{"formula": "H-doped (10-12)[1-210] symmetric tilt GB in hcp Ru", "case": "Γ = 1/0.69 atoms/nm²", "xc": "r2SCAN", "remark": "not checked against measurements", "EFS^seg (interstitial site in bulk Ru, solute unmoved by the cleavage, negative = binding) [eV]": -0.82}